Computed values

orthorhombic antipolar polymorph of HfO2 with Pbca symmetry, lattice-matched to the polar phase's (011) plane under +3% biaxial strain, in its own preferred orientation by energy
functional: DFT-r2SCAN
remark: not checked against measurements
relative energy (polar Pca2_1 film = 0): 12.9 meV per formula unit